Within r2SCAN, LiH2PO4 [Cc] is found to have a max. k_t² of 1.9 %, a d33,max of 6.0 pC/N, an e33,max of 0.21 C m⁻², a max. clamped-film piezoelectric constant e31,f of 0.31 C m⁻², a maximum piezoelectric voltage constant g33 of 136.0 mV m/N and a (e31,f²/ε)_max of 2.2 GPa. orthorhombic BiCd2O2(AsO4) [Cmc2_1] was studied in r2SCAN, where its max. k_t² equals 0.2 %, its d33,max equals 5.0 pC/N, its e33,max equals 0.12 C m⁻², its max. clamped-film piezoelectric constant e31,f equals 0.82 C m⁻², its maximum piezoelectric voltage constant g33 equals 29.8 mV m/N and its (e31,f²/ε)_max equals 4.3 GPa. Within r2SCAN, rhombohedral KSrF3 [R3c] is found to have a max. k_t² of 0.2 %, a d33,max of 6.1 pC/N, an e33,max of 0.07 C m⁻², a max. clamped-film piezoelectric constant e31,f of 0.21 C m⁻², a maximum piezoelectric voltage constant g33 of 101.4 mV m/N and a (e31,f²/ε)_max of 0.7 GPa. Within r2SCAN, hexagonal RbSr(CO3)F [P-6m2] is found to have a max. k_t² of 0.1 %, a d33,max of 1.1 pC/N, an e33,max of 0.06 C m⁻², a maximum piezoelectric voltage constant g33 of 15.6 mV m/N, a hydrostatic charge constant (dh) of 0.0 pC/N and a maximum shear piezoelectric coefficient of 2.1 pC/N.